First-principles data

compound, space group, method, reflectance at a wavelength of 450 nm [%], reflectance at a wavelength of 550 nm [%], reflectance at a wavelength of 633 nm [%], reflectance at a wavelength of 650 nm [%]
HfIrNi₄, F4̄3m, r²SCAN, 57, 59, 60, 61
AsCa₂NNi, P4/mmm, r²SCAN, 50, 49, 46, 46
Cs3Pb2Br9, P-3m1, r2SCAN+rVV10, 16, 8, 8, 8
PdSbTi, F4̄3m, r²SCAN, 48, 46, 44, 44